DFT results

a-InGaZnO₄ (cooling rate 270 K/ps), O atom (bonded to 4 In at 2.11 to 2.39 Å), quenched sample no. 3, free of defects by r2SCAN (remark: such values missed their lab check; a learned potential made the glass; the sign means little, as η is near 1) => ¹⁷O QCC (C_Q) 2.49 MHz, η (EFG) 0.93